When the reaction [C12H28NSi]* + Ru(EtCp)2 → EtCp* + [C12H28NSi]Ru(EtCp)* (Ru(EtCp)2 = bis(ethylcyclopentadienyl)ruthenium) at a full inhibitor layer of (dimethylamino)dimethyl(octyl)silane (bound by SiMe2(nOct)(NMe2) → SiC12H28N* + ½ H2; 1.9 per nm²) on pristine Ru(0001) (A = 1.57 nm² per cell) is calculated with rev-vdW-DF2//r²SCAN+rVV10 (remark: not checked against measurements; from a constrained structure, not a true saddle), the transition-state energy relative to the separated reactants is 3.73 eV and the activation barrier relative to the adsorbed state is 4.58 eV.
We ran optB88-vdW//r²SCAN+rVV10 on the reaction Ru(chd)(CO)3 → Ru(CO)3* + chd* (Ru(chd)(CO)3 = tricarbonyl(1,3-cyclohexadiene)ruthenium) on disordered RuO2 layer on Ru(0001), with 3.8 OH per nm² (a model of ruthenium's native oxide) (1.57 nm² cell) (remark: r2SCAN+rVV10 missed its lab check on barriers; its electronic state is in doubt; one patch of a glass that a learned potential made; the saddle may be that of another motion) and found that its transition-state energy relative to the separated reactants is 0.44 eV.
We ran optB88-vdW//r²SCAN+rVV10 on the reaction Ru(tmm)(CO)3 → Ru(CO)3* + tmm* (Ru(tmm)(CO)3 = tricarbonyl(trimethylenemethane)ruthenium) at a full inhibitor layer of p-toluidine (bound by toluidine → C7H8N* + ½ H2; 4.0 per nm²), less one molecule per cell, on pristine Cu(111) (A = 1.48 nm² per cell) (remark: not checked against measurements; from a constrained structure, not a true saddle; the inhibitors move aside, over an unknown barrier; the top may be a constrained point on the way into the layer) and found that its transition-state energy relative to the separated reactants is 0.32 eV, its activation barrier relative to the adsorbed state is 1.11 eV and its shift of the transition-state energy by the inhibitor, inhibited less uninhibited surface, each at its best site is 0.42 eV.
When the reaction AlH3(NMe3) → AlH3* + NMe3 (AlH3(NMe3) = trihydrido(trimethylamine)aluminium) at a full inhibitor layer of (dimethylamino)trimethylsilane (bound by SiMe3(NMe2) + H* → SiC3H9* + C2H7N; 2.8 per nm²) on OH-terminated amorphous SiO2 (4.1 OH nm⁻²) (A = 1.45 nm² per cell) is calculated with r²SCAN+rVV10 (remark: not checked against measurements; from a constrained structure, not a true saddle; one patch of a glass that a learned potential made; the products lie above the transition state; the slab has a lower form), the transition-state energy relative to the separated reactants is 0.16 eV and the shift of the transition-state energy by the inhibitor, inhibited less uninhibited surface, each at its best site is 0.40 eV.
We ran rev-vdW-DF2//r²SCAN+rVV10 on the reaction [C2H6N]* + Ru(EtCp)(NC4H4) → EtCp* + [C2H6N]Ru(NC4H4) (Ru(EtCp)(NC4H4) = (ethylcyclopentadienyl)(pyrrolyl)ruthenium) at a full inhibitor layer of bis(dimethylamino)dimethylsilane (bound by SiMe2(NMe2)2 → SiC4H12N* + C2H6N*; 1.1 per nm²) on clean TiN(100) (A = 1.78 nm² per cell) (remark: not checked against measurements; from a constrained structure, not a true saddle) and found that its transition-state energy relative to the separated reactants is 3.35 eV.
When the reaction O-H* + HfCp(OMe)3 → O-Hf(C5H5)(OMe)2* + MeOH (HfCp(OMe)3 = (cyclopentadienyl)trimethoxohafnium) at a full inhibitor layer of butanethiol (bound by BuSH + OH* → C4H9S* + H2O; 3.3 per nm²) on OH-terminated amorphous HfO2 (6.7 OH nm⁻²) (A = 1.19 nm² per cell) is calculated with r²SCAN+rVV10 (remark: not checked against measurements; a surface atom is drawn up, over an unknown barrier; an unconfirmed saddle; one patch of a glass that a learned potential made), the transition-state energy relative to the separated reactants is 0.26 eV, the activation barrier relative to the adsorbed state is 1.01 eV and the shift of the transition-state energy by the inhibitor, inhibited less uninhibited surface, each at its best site is 2.26 eV.
When the reaction [C4H9S]* + MoCl5 → Cl* + [C4H9S]MoCl4 at a full inhibitor layer of butanethiol (bound by BuSH → C4H9S* + ½ H2; 6.1 per nm²), less one molecule per cell, on bare W(110) (1.48 nm² cell) is calculated with optB88-vdW//r²SCAN+rVV10 (remark: not checked against measurements; from a constrained structure, not a true saddle; the reference layer relaxed to a lower form; the top may be a constrained point on the way into the layer), the transition-state energy relative to the separated reactants is -0.94 eV.
When the reaction Si-H* + MoOCl4 → Si-Cl* + MoHOCl3 on Si0.5Ge0.5(100)-(2×1), with one H on each dimer atom (1.22 nm² cell) is calculated with HSE06-D3(BJ)//r²SCAN+rVV10 (remark: r2SCAN+rVV10 missed its lab check on barriers; a higher saddle may lie on the way; a lower path may exist; one random arrangement of the alloy), the transition-state energy relative to the separated reactants is -0.42 eV.
We ran RPBE//r²SCAN+rVV10 on the reaction HfCp(NMe2)3 → C11H22HfN3* + H* (by C-H scission; HfCp(NMe2)3 = (cyclopentadienyl)tris(dimethylamido)hafnium) on bare NiAl(110) (0.92 nm² cell) (remark: r2SCAN+rVV10 missed its lab check on barriers) and found that its transition-state energy relative to the separated reactants is 2.19 eV.
When the reaction O-H* + MoCl5 → O-MoCl4* + HCl at a full inhibitor layer of octylphosphonic acid (bound by OctPO3H2 → OctPO3H2*; 4.5 per nm²) on OH-terminated amorphous Al2O3 (7.2 OH nm⁻²) (A = 1.11 nm² per cell) is calculated with rev-vdW-DF2//r²SCAN+rVV10 (remark: not checked against measurements; from a constrained structure, not a true saddle; one patch of a glass that a learned potential made; the reference layer relaxed to a lower form; the slab has a lower form), the transition-state energy relative to the separated reactants is 4.82 eV, the activation barrier relative to the adsorbed state is 5.30 eV and the shift of the transition-state energy by the inhibitor, inhibited less uninhibited surface, each at its best site is 5.83 eV.
When the reaction [C5H14NSi]* + Ru(tmm)(CO)3 → [C5H14NSi]Ru(tmm)(CO)2* + CO (Ru(tmm)(CO)3 = tricarbonyl(trimethylenemethane)ruthenium) at a full inhibitor layer of (dimethylamino)trimethylsilane (bound by SiMe3(NMe2) → SiC5H14N* + H*; 2.7 per nm²) on clean CoSi2(111) terminated by a Si-Co-Si trilayer (A = 1.10 nm² per cell) is calculated with r²SCAN+rVV10 (remark: not checked against measurements; from a constrained structure, not a true saddle), the transition-state energy relative to the separated reactants is 3.24 eV and the activation barrier relative to the adsorbed state is 3.73 eV.
When the reaction MoCl5 → MoCl4* + Cl* at a full inhibitor layer of acetylacetone (enol) (bound by Hacac + OH* → C5H7O2* + H2O; 3.0 per nm²) on hydroxylated monoclinic ZrO2(-111), with 4.5 bridging OH per nm² (1.33 nm² cell) is calculated with optB88-vdW//r²SCAN+rVV10 (remark: not checked against measurements; the inhibitors move aside, over an unknown barrier; the top may be a constrained point on the way into the layer), the transition-state energy relative to the separated reactants is 0.92 eV and the shift of the transition-state energy by the inhibitor, inhibited less uninhibited surface, each at its best site is 3.65 eV.
When the reaction O-H* + Mo(cht)(CO)3 → O-Mo(CO)3(cht·H)* (Mo(cht)(CO)3 = tricarbonyl(cycloheptatriene)molybdenum) on wurtzite CoO(0001) with 5.7 bridging OH per nm² (a model of native cobalt oxide) (A = 1.40 nm² per cell) is calculated with HSE06-D3(BJ)//r²SCAN+rVV10 (remark: r2SCAN+rVV10 missed its lab check on barriers), the transition-state energy relative to the separated reactants is 0.22 eV.
When the reaction Ru(tmm)(CO)3 → C7H5O3Ru* + H* (by C-H scission; Ru(tmm)(CO)3 = tricarbonyl(trimethylenemethane)ruthenium) at a full inhibitor layer of (dimethylamino)trimethylsilane (bound by SiMe3(NMe2) → SiC5H14N* + ½ H2; 2.0 per nm²) on pristine Rh(111) (A = 0.99 nm² per cell) is calculated with r²SCAN+rVV10 (remark: not checked against measurements; r2SCAN+rVV10's magnetism here may be an artefact), the transition-state energy relative to the separated reactants is 0.38 eV, the activation barrier relative to the adsorbed state is 1.18 eV, the shift of the transition-state energy by the inhibitor, inhibited less uninhibited surface, each at its best site is 3.90 eV and the final-state energy with products adsorbed, relative to reactants at infinite separation is -0.13 eV.
When the reaction [C2H5O]* + HfCl4 → Cl* + [C2H5O]HfCl3 at a full inhibitor layer of ethanol (bound by EtOH + OH* → C2H5O* + H2O; 3.4 per nm²) on a-MoO3 with 4.1 OH/nm² (Mo native oxide model) (A = 1.46 nm² per cell) is calculated with ωB97M-V//r²SCAN+rVV10 (remark: not checked against measurements; from a constrained structure, not a true saddle; one patch of a glass that a learned potential made), the transition-state energy relative to the separated reactants is -0.62 eV.
When the reaction MoCl5 → MoCl4* + Cl* at a full inhibitor layer of trimethoxy(propyl)silane (bound by Si(nPr)(OMe)3 → SiC6H15O3* + ½ H2; 1.4 per nm²), less one molecule per cell, on pristine Co(0001) (A = 1.47 nm² per cell) is calculated with optB88-vdW//r²SCAN+rVV10 (remark: not checked against measurements; an unconfirmed saddle; its electronic state is in doubt), the transition-state energy relative to the separated reactants is -4.05 eV and the activation barrier relative to the adsorbed state is 0.22 eV.
When the reaction MoO2Cl2 → MoOCl2* + O* at a full inhibitor layer of aniline (bound by aniline → C6H6N* + ½ H2; 3.9 per nm²) on (110)-oriented Mo with a (2×1) superstructure of O in threefold hollows (one O per two surface Mo atoms) (A = 1.82 nm² per cell) is calculated with rev-vdW-DF2//r²SCAN+rVV10 (remark: not checked against measurements; the top may be a constrained point on the way into the layer), the transition-state energy relative to the separated reactants is 0.68 eV and the shift of the transition-state energy by the inhibitor, inhibited less uninhibited surface, each at its best site is 2.52 eV.
When the reaction Hf(NMe2)4 → C8H23HfN4* + H* (by C-H scission; Hf(NMe2)4 = tetrakis(dimethylamido)hafnium) at a full inhibitor layer of butylphosphonic acid (bound by BuPO3H2 → PC4H10O3* + ½ H2; 4.8 per nm²), less one molecule per cell, on pristine Pt(111) (A = 1.67 nm² per cell) is calculated with r²SCAN+rVV10 (remark: not checked against measurements; the reference layer relaxed to a lower form), the transition-state energy relative to the separated reactants is 0.51 eV, the activation barrier relative to the adsorbed state is 1.86 eV and the shift of the transition-state energy by the inhibitor, inhibited less uninhibited surface, each at its best site is 4.03 eV.
When the reaction O-H* + MoF6 → O-MoF5* + HF on hydroxylated rutile SnO2(110) with terminal and bridging OH at 4.7 and 4.7 per nm² respectively (A = 1.29 nm² per cell) is calculated with rev-vdW-DF2//r²SCAN+rVV10 (remark: r2SCAN+rVV10 missed its lab check on barriers; a lower path may exist; a proton moves first, over the path's highest saddle; other bonds change too; sensitive to the slab's thickness), the transition-state energy (relative to the separated reactants, after a proton's move) is -0.61 eV.